[PBEsol on r²SCAN geometries] W (space group Pm-3n), Re migration by the vacancy mechanism, on W's site, paired with a vacancy of W (remark: the same calculation in r2SCAN missed its lab check on differences between solutes): intrinsic diffusion activation energy (equilibrium vacancies) = 6.74 eV, E_a for diffusion at constant c_v = 2.99 eV
[r2SCAN] RhAl (space group Pm-3m, #221), vacancy-mediated W diffusion, Al-site species + V_Al pair, chemical-potential range cut off by elemental precipitation or spontaneous vacancies, stability against other compounds not imposed (remark: this method missed its lab check; diffusion in real samples may be far faster): E_a for diffusion, equilibrium c_v, Rh-rich = 3.23 eV, E_a for diffusion, equilibrium c_v, Al-rich = 5.01 eV
[r2SCAN] TaN (space group P-6m2, #187), vacancy-mediated Sc diffusion, Ta-site species + V_Ta pair, chemical-potential range cut off by elemental precipitation or spontaneous vacancies, stability against other compounds not imposed (remark: this method missed its lab check; diffusion in real samples may be far faster): E_a for diffusion, equilibrium c_v, Ta-rich = 6.96 eV, E_a for diffusion, equilibrium c_v, N-rich = 4.30 eV
[optB86b-vdW on r²SCAN geometries] TiSi2 (space group Cmcm, #63), vacancy-mediated Ir diffusion, replacing titanium, paired with a titanium vacancy, axes a < c < b, rich limits from the pure elements or spontaneous vacancy formation, competing compounds not considered (remark: the same calculation in r2SCAN missed its lab check; diffusion in real samples may be far faster): E_a for diffusion, equilibrium c_v, Ti-rich = 6.54 eV, E_a for diffusion, equilibrium c_v, Si-rich = 4.85 eV
[PBEsol on r²SCAN geometries] Cu (space group Fm-3m, #225), vacancy-mediated Os diffusion, occupying the Cu lattice site, associated with a missing Cu atom (remark: the same calculation in r2SCAN missed its lab check on differences between solutes): intrinsic diffusion activation energy (equilibrium vacancies) = 2.79 eV, E_a for diffusion at constant c_v = 1.53 eV
[PBEsol on r²SCAN geometries] Mo3Al (space group Pm-3n, #223), vacancy-mediated Pd diffusion, Mo-site species + V_Mo pair, chemical-potential range cut off by elemental precipitation or spontaneous vacancies, stability against other compounds not imposed (remark: the same calculation in r2SCAN missed its lab check; an upper bound; diffusion in real samples may be far faster): E_a for diffusion, equilibrium c_v, Mo-rich = 5.77 eV, E_a for diffusion, equilibrium c_v, Al-rich = 5.45 eV
[optB86b-vdW on r²SCAN geometries] TaC (space group Fm-3m, #225), vacancy-mediated Pd diffusion, C-site species + V_C pair, chemical-potential range cut off by elemental precipitation or spontaneous vacancies, stability against other compounds not imposed (remark: the same calculation in r2SCAN missed its lab check; diffusion in real samples may be far faster): E_a for diffusion, equilibrium c_v, Ta-rich = 3.15 eV, E_a for diffusion, equilibrium c_v, C-rich = 3.74 eV
[optB86b-vdW on r²SCAN geometries] NbAl3 (space group I4/mmm), Ir migration by the vacancy mechanism, on Al's site, paired with a vacancy of Al, rich limits set by the pure elements or spontaneous vacancies, ignoring other compounds (remark: the same calculation in r2SCAN missed its lab check; diffusion in real samples may be far faster): E_a for diffusion, equilibrium c_v, Nb-rich = 3.53 eV, E_a for diffusion, equilibrium c_v, Al-rich = 4.09 eV